DFT results

[MACE-MPA-0 (machine-learned potential)] Co1 Ni2 Ru2 Si10 (space group R3m): elastic tensor component C44 = 32.92 GPa, ν (Hill average) = 0.426, longitudinal sound velocity vl (polycrystalline) = 6.115 km s⁻¹, polycrystalline shear wave velocity = 2.197 km s⁻¹, θD from elastic constants = 308.2 K
[LDA] As4 Mg7 Mn1 (space group P4̄2m), at 3 GPa: density of states within about 0.4 eV of the Fermi energy = 0.507 states/eV per atom, spin polarization ratio near the Fermi energy = -26.81 %, maximum local spin moment = 3.546 μB
[PBE+U] Al1 B1 Mn1 O4 (space group Ccc2): calculated band gap on the k-point mesh, which may exceed the true gap (0 if below 0.1 eV) = 3.36 eV
[GGA-PBEsol] face-centered cubic Cu, +0.8% biaxial strain in the (001) plane: density of states within about 0.2 eV of the Fermi energy = 0.296 states/eV per atom, avg. Fermi velocity vF = 10.97 10⁵ m/s, strain energy = 0.602 meV atom⁻¹, average in-plane stress (σxx + σyy)/2 (tensile > 0) = 1.009 GPa